WC run on Ge2PN3 [P21] (remark: doubtful: it includes the strain energy of another functional's geometry) finished: formation energy = 0.25 eV per atom
PET-MAD-S 1.6 (machine-learned potential) run on CdHgZn2Te4 [Pm] finished: formation energy = -0.47 eV per atom
GAM run on IrIn2 [I4/mcm] (remark: doubtful: it includes the strain energy of another functional's geometry) finished: formation energy = -0.03 eV per atom
GGA-PBEsol run on HfZr2SnO8 [P-42m] finished: formation energy = -3.07 eV per atom